Simulation summary

[r²SCAN+rVV10] alpha-cristobalite SiO₂ (101) surface carrying 4.9 × 10¹⁴ single silanols/cm², band of the wag of SiH2 bonded to I and O (mixed with the bend of OH bonded to Si; one mode per cell) at the reacting site after the step O-H* + SiH2I2 → O-SiH2I* + HI, lateral cell size 1.6 nm² (remark: such values missed their lab check in r2SCAN+rVV10; the product may have lower forms): harmonic frequency = 866 1/cm
[HSE06 on r²SCAN geometries] amorphous InGaZnO₄ quenched at 270 K/ps, O atom (bonded to 2 In and 2 Zn; 3.53 Å from the defect) at interstitial H (charge -1; as a hydroxyl; nearest metals In at 2.5 Å, In at 2.5 Å, In at 2.8 Å, Zn at 2.8 Å and In at 3.0 Å) (remark: such values missed their lab check; a learned potential made the glass; metals trap two of the electrons, and in HSE06 such forms are almost never as stable as charge +1): ¹⁷O C_Q = 1.64 MHz
[CCSD(T)//ωB97X-D3(BJ)] gas-phase dissociative electron attachment e⁻ + Si(vinyl)3 → Si(vinyl)2 + C2H3⁻ (remark: not checked against measurements): E_th (thermochemical, 0 K) = 2.27 eV
[r²SCAN+rVV10] amorphous Si₃N₄ with surface densities of 4.3 NH₂ and 4.3 NH per nm², reaction [CHO2]* + HfCl4 → Cl* + [CHO2]HfCl3 at a full inhibitor layer of HCOOH (bound by HCOOH + NH2* → CHO2* + NH3; 4.3 per nm²), less one molecule per cell,, lateral cell area: 1.16 nm² (remark: not checked against measurements; an unconfirmed saddle; its edge-sharing tetrahedra may be unusually reactive; one patch of a glass that a learned potential made; the slab has a lower form): ΔE‡ relative to the separated reactants = -0.24 eV, surface reaction barrier starting from the adsorbed state = 1.34 eV
[scalar-relativistic r²SCAN] single gas-phase pair of neutral N and Ir atoms, for the lowest-energy unrestricted determinant found: expectation value of the total spin-squared operator S² at r = 0.2 Å = 2.02, expectation value of the total spin-squared operator S² at r = 0.25 Å = 2.02, expectation value of the total spin-squared operator S² at r = 0.3 Å = 2.02, expectation value of the total spin-squared operator S² at r = 0.35 Å = 2.03, expectation value of the total spin-squared operator S² at r = 0.4 Å = 2.03, expectation value of the total spin-squared operator S² at r = 0.45 Å = 2.03
[HSE06 hybrid DFT] Be/Ge co-substituted wurtzite AlN with cation-site fractions of 25% Be and 25% Ge, σ = 0, monodomain, single SQS configuration, Al₂₄Be₁₂Ge₁₂N₄₈ (remark: not checked against measurements): e33 piezoelectric coefficient = 0.99 C/m², e31 piezoelectric coefficient = -0.34 C/m², e15 piezoelectric coefficient = -0.19 C/m², e31,eff of a substrate-clamped thin film = -0.58 C/m²
[harmonic transition-state theory on RPBE//rev-vdW-DF2] reaction Ta(N(CH3)2)(NH2)* → Ta(N(CH3)2)* + NH2* on N-terminated ε-TaN(10-11): decadic logarithm of the forward rate coefficient in s⁻¹ at 200 °C = 4.8, decadic logarithm of the forward rate coefficient in s⁻¹ at 300 °C = 6.2, decadic logarithm of the forward rate coefficient in s⁻¹ at 400 °C = 7.2, log10 of the reverse rate constant in s⁻¹ at 300 °C, per site at unit coverages = 1.6
[HSE06 on r²SCAN geometries] amorphous indium gallium zinc oxide with an atomic ratio of In:Ga:Zn = 1:3:6, O atom (bonded to 3 Ga and 1 Zn; to 3 Ga without the defect; 3.91 Å from the defect) at an O vacancy (charge +2; the missing O was bonded to 1 Ga and 3 Zn; nearest metals Ga at 2.1 Å, Zn at 2.4 Å, Zn at 2.4 Å, Zn at 2.6 Å and Zn at 2.9 Å) (remark: such values missed their lab check; a learned potential made the glass; includes a lasting rearrangement of the glass): ¹⁷O C_Q = 3.06 MHz